Ru migration along the Σ5 (210)[001] symmetric tilt grain boundary in fcc Rh | PBEsol (remark: the same calculation in r2SCAN missed its lab check; not relaxed in its magnetic state) | energy of the pair of substitutional Ru and a vacancy on Rh sites above the most stable state of Ru there 1.26 eV
galena (PbS) (Fm-3m), Rh on Pb's site | DD-RSH-CAM (remark: this method missed its lab check on levels) | zero phonon line (electron capture at charge +1) 0.37 eV
GaN(10$\bar{1}$0) fully covered with Ga-NH$_2$ and N-H groups (one NH$_2$ per top Ga, one H per top N), reacted HBr (split into Br (with no bond to the surface) and H (on N)), areal coverage of 1.01 per square nanometer | r²SCAN on r²SCAN+rVV10 geometries (remark: other products may be lower) | shift of the vacuum level by the adsorbate (relative to the adsorbate-free surface) 0.97 eV
gaseous GaCl2(iPr-amd)⁻, doublet, anion of: dichloro(N,N'-diisopropylacetamidinato)gallium | ωB97X-D3(BJ) | zero-point energy 6.718 eV